At the optPBE-vdW level, ordered Hg0.75Zn0.25Se0.75Te0.25 [Pm] (remark: without LO-TO splitting) shows a top zone-centre optical mode of 195 cm^-1.